compound, symmetry, case, theory, result
RhAgCuAl, F-43m, -, SevenNet-0 (machine-learned potential), ΔEf -0.27 eV/atom
anhydrite (CaSO4), Cmcm, -1.6% uniaxial strain along [100], r2SCAN meta-GGA, computed bandgap 6.97 eV